DFT results

amorphous InGaZnO4 quenched at 3 K/ps, O atom (bonded to 1 In, 1 Ga and 2 Zn; 2.75 Å from the defect) at interstitial H (charge +1; as a hydroxyl; nearest metals Ga at 2.3 Å, Ga at 2.7 Å, In at 2.8 Å, Zn at 2.9 Å and In at 3.0 Å) by LAK on r2SCAN geometries (remark: such values missed their lab check; a learned potential made the glass; includes a lasting rearrangement of the glass) -> NQCC C_Q for ¹⁷O 3.47 MHz
amorphous indium gallium zinc oxide with an atomic ratio of In:Ga:Zn = 1:1:4, O atom (bonded to 1 In, 1 Ga and 2 Zn; to 1 In and 2 Zn without the defect; 2.93 Å from the defect) at interstitial H (charge -1; as H on metal; nearest metals Zn at 1.6 Å, Zn at 1.7 Å, Zn at 2.9 Å, Ga at 3.2 Å and In at 3.5 Å) by LAK on r2SCAN geometries (remark: such values missed their lab check; a learned potential made the glass; usually not the lowest form at this charge; includes a lasting rearrangement of the glass) -> NQCC C_Q for ¹⁷O 2.59 MHz
In-Zn-O in the amorphous phase (In:Zn at. ratio 5:1), O atom (bonded to 4 In; to 3 In without the defect; 2.52 Å from the defect) at interstitial H (charge -1; as H on metal; nearest metals In at 1.9 Å, In at 1.9 Å, In at 2.1 Å, In at 3.0 Å and In at 3.2 Å) by HSE06 on r2SCAN geometries (remark: such values missed their lab check; a learned potential made the glass; usually not the lowest form at this charge) -> NQCC C_Q for ¹⁷O 2.93 MHz
amorphous In-Ga-Zn oxide (In:Ga:Zn = 1:3:6), O atom (bonded to 1 Ga and 2 Zn; 3.46 Å from the defect) at an O vacancy (charge 0; the missing O was bonded to 2 Ga and 1 Zn; nearest metals Ga at 1.3 Å, Ga at 1.7 Å, Zn at 2.3 Å, Ga at 3.1 Å and Zn at 3.1 Å) by r²SCAN (remark: such values missed their lab check; a learned potential made the glass) -> NQCC C_Q for ¹⁷O 4.90 MHz, asymmetry parameter of the nuclear quadrupole interaction 0.38